an extra Br atom in amorphous WSi2, in one cell, at the most stable site, with nearby atoms W 2.55, W 2.59, Si 2.86, W 2.96 Å away; r²SCAN (remark: a most stable site has a host atom moved to another place, and a lower one may have been missed; a learned potential made the glass); frequency of the lowest of three localized Br vibrations with the host held fixed: 131 cm-1; vibrational wavenumber of Br in the frozen host (intermediate of three modes): 162 cm-1; Br vib. freq. (highest of 3, fixed host): 217 cm-1
an extra Br atom in amorphous Ti37Al27C36, in one cell, at the most stable site, with nearby atoms Al 2.54, Ti 2.54, Ti 2.72, Ti 2.75, Al 2.79, Ti 2.93, Ti 3.18 Å away; r²SCAN (remark: a most stable site has a host atom moved to another place, and a lower one may have been missed; a learned potential made the glass); frequency of the lowest of three localized Br vibrations with the host held fixed: 138 cm-1; vibrational wavenumber of Br in the frozen host (intermediate of three modes): 152 cm-1; Br vib. freq. (highest of 3, fixed host): 194 cm-1